DFT results

According to DFT (PBEsol), the (2-1-12) surface of Mg2Zr7C3N6 (space group P-31m) has a specific surface energy of 1.49 J m-2.